[r2SCAN meta-GGA] amorphous Ga2O3, O atom (bonded to 3 Ga; 3.28 Å from the defect) at interstitial H (charge -1; as a hydroxyl; nearest metals Ga at 2.5 Å, Ga at 2.6 Å, Ga at 3.1 Å, Ga at 3.1 Å and Ga at 3.2 Å) (remark: not checked against measurements; a learned potential made the glass; metals trap two of the electrons; includes a lasting rearrangement of the glass; without the cell's charged background, about 0.2 eV higher per unit of positive charge; with the core hole its sign may differ): initial-state O 1s binding-energy shift (relative to its element's mean in the defect-free film) = -0.21 eV, initial-state O 1s binding-energy shift (relative to the same atom without the defect) = -0.77 eV
[DD-PBE0 on HSE06 geometries] monoclinic HfO2, complex of W on the Hf site and Ba on the Hf site (W_Hf–Ba_Hf), charge -2, spin 1, about C1 symmetry, nucleus: Ba with 8 O at 2.35 to 3.34 Å, part of the defect, 3.38 Å from the atom with the most spin: quadrupole coupling eQVzz/h of ¹³⁷Ba = 119 MHz, net spin on the atom (in its Voronoi cell) = 0.001 electrons
[r2SCAN+rVV10 on rev-vdW-DF2 geometries] adsorbate-free Ag(111) surface, ordered monolayer of the thiol C11H22S (R-SH → RS* + ½ H2, R = undec-10-enyl), 5.56 molecules per nm², 2 per cell (remark: not checked against measurements): work function of the uncoated surface = 4.53 eV
[HSE06 on r2SCAN geometries] non-crystalline Ga-Zn oxide of metal composition Ga:Zn = 5:1, O atom (bonded to 2 Ga and 1 Zn; 2.58 Å from the defect) at an O vacancy holding two H (charge 0; as two H on metals; the missing O was bonded to 3 Ga; nearest metals Ga at 1.7 Å, Ga at 1.9 Å, Ga at 2.1 Å, Zn at 2.9 Å and Ga at 3.0 Å) (remark: such values missed their lab check; a learned potential made the glass): quadrupole coupling C_Q of ¹⁷O = 4.88 MHz
[PBEsol ΔSCF on r2SCAN+rVV10 geometries] O-covered Ir(111) (0.25 ML, fcc sites, 2×2), C atom (bonded to H, 2 C and Pt; one of 3 alike) of intact adsorbed Pt(MeCp)Me3, coverage 0.98 per nm² (remark: not checked against measurements): core-level C 1s binding-energy shift (relative to C bonded to H, 2 C and Pt in gaseous Pt(MeCp)Me3, a mean over 3 such atoms, after adding the adsorbate-free surface's work function) = 0.09 eV
[a mean-field microkinetic model on rev-vdW-DF2 (worse than guessing on published processes)] thermal ALD of IrAl on Al/Ir-terminated IrAl(110) from Ir(acac)(CO)2, then Al(N(CH3)2)3, then H2, doses: 10 Pa for 2 s then 100 Pa for 10 s then 100 Pa for 10 s, with 5 s purges, acac: acetylacetonate (remark: this model missed its lab check; growth from the precursor alone may be false; the model has no sink for the precursor's carbon, so any that stays limits growth; no growth of IrAl, with solid Al2O3 favoured; that may be false, as this functional puts deposition too far uphill): net Al growth per cycle (200 °C) = 0.00 atoms/nm², net Ir growth per cycle (200 °C) = 0.017 atoms/nm²
[r2SCAN meta-GGA] non-crystalline Ga-Zn oxide of metal composition Ga:Zn = 1:2, O atom (bonded to 1 Ga and 3 Zn at 1.86 to 2.11 Å), defect-free, quenched sample 5 (remark: such values missed their lab check; a learned potential made the glass; the sign means little, as η is near 1): quadrupole coupling C_Q of ¹⁷O = -2.18 MHz, field-gradient asymmetry η = 0.98
[LAK on r2SCAN geometries] amorphous In-Zn oxide (In:Zn = 2:1), In atom (bonded to 6 O; 2.43 Å from the defect) at interstitial H (charge -1; as a hydroxyl; nearest metals In at 2.4 Å, In at 2.6 Å, Zn at 2.7 Å, Zn at 2.7 Å and In at 2.8 Å) (remark: such values missed their lab check, which had only other elements; a learned potential made the glass; it may ionize in a larger cell; metals trap two of the electrons, and in HSE06 such forms are almost never as stable as charge +1): quadrupole coupling C_Q of ¹¹⁵In = 109 MHz
[PBEsol + Landauer transport] TaN (60-61) twin boundary (WC type) (remark: the same calculation in r2SCAN missed its lab check on pure metals' clean boundaries; a lower structure may exist; sensitive to the cell, as the crystal has few channels): specific resistance = 214 fΩ m², mean electron reflection probability = 90.6 %, Landauer conductance per area = 0.004227 ×10¹⁵ S/m²
[rev-vdW-DF2] crystalline Lu(iPr-guan)3, molecular crystal, space group P-1, 2 formula units per primitive cell, hypothetical packing copied from the Er analogue (remark: this method missed its lab check on differences between like compounds; melting and decomposition are ignored; this method overstates metal-organics' vapor pressures, on average over tenfold; this functional's sublimation energies depend on the pseudopotentials): log10 of the vapor pressure in Pa (25 °C) = -7.5, log10 of the vapor pressure in Pa (150 °C) = 0.1, log10 of the vapor pressure in Pa (200 °C) = 2.0, log10 of the vapor pressure in Pa (250 °C) = 3.5, sublimation temperature at a vapor pressure of 1 Torr = 478 K
[r2SCAN-D4/SMD//B3LYP-D4] Ti–O bond cleavage in Ti(OH)3-OTi(OH)3 (a cluster model of TiO2) by HF2⁻ in aqueous solution, no further explicit waters, etchant at 1 mol/L, a path on which the metal first binds the new group (remark: this method missed its lab check; the metal has fewer neighbors than in many solids, so may react far more easily than its film; the metal may hold too few waters; with so few waters the barrier may be far off; ωB97M-V's barriers on metals are below measured ones; forms with a further bridge, which can be much lower, were left out): Gibbs energy barrier at 25 °C (largest rise from the reactants or any minimum reached first) = 48.9 kJ/mol, log10 of the Eyring rate per bond in s⁻¹ (25 °C, 1 mol/L of etchant) = 4.2
[ωB97M-V//ωB97X-D3(BJ)] the gas-phase insertion AlH(CH3)2 + GeH2 → Al(GeH3)(CH3)2: reaction enthalpy at 298 K = -177.4 kJ/mol, Gibbs energy of reaction at 100 °C and 1 bar = -123.6 kJ/mol, Gibbs energy of reaction at 200 °C and 1 bar = -108.7 kJ/mol, Gibbs energy of reaction at 300 °C and 1 bar = -93.9 kJ/mol, Gibbs energy of reaction at 400 °C and 1 bar = -79.1 kJ/mol
[PBEsol ΔSCF on r2SCAN+rVV10 geometries] clean GaN(10-10), surface Ga atom (bonded to 3 N, and to Br of the adsorbate; 0.2 Å below the adsorbate-free surface's top heavy atom) beside intact adsorbed HBr, coverage 1.01 per nm² (remark: its lab check passed, but had no case like this; its calibration, in a metal, may not carry over; at best metastable, as a reacted form is lower): core-level Ga 2p3/2 binding energy (from the vacuum level of the adsorbate-free surface, calibrated to one measured line) = 1122.03 eV
[r2SCAN+rVV10] Sr and Zr co-doped wurtzite GaN (4.17% and 4.17% of cation sites, respectively), stress-free, one quasi-random Ga44Sr2Zr2N48 cell, uniform polarization reversal through the layered hexagonal structure (remark: this method missed its lab check; real films switch at far lower fields): intrinsic coercive field from the path's steepest slope (forward) = 36.8 MV/cm, intrinsic coercive field from the path's steepest slope (backward) = 35.6 MV/cm
[HSE06 hybrid DFT] Se on S's site in free-standing monolayer GeS (puckered) (remark: the defect holds the carrier little better than the perfect sheet does; the carrier is lower when delocalised; an unsure charge correction; such values missed their lab check): transition level above valence band (+2/+1) = -0.70 eV, transition level below conduction band (+2/+1) = 3.16 eV, transition level relative to the vacuum level (+2/+1) = -6.29 eV
[HISS] Hf on Ga's site near the interface of amorphous HfO2 on amorphous InGa3Zn2O8, 3.8 Å into the amorphous InGa3Zn2O8 from interface 1, at a site bonded to 5 O, Fermi level at the VBM of amorphous InGa3Zn2O8, against hcp Hf and α-Ga (remark: one site in one model; a hybrid's energy for a metal is a doubtful reference; not checked against measurements): formation energy (charge +1) = -8.29 eV